Computed values

Ba₃Mg₄La in No. 123, (110) surface plane, 11.7 Å slab by DFT-HSE06 (remark: doubtful: it includes the strain energy of another functional's geometry) -> surface energy 0.50 J/m²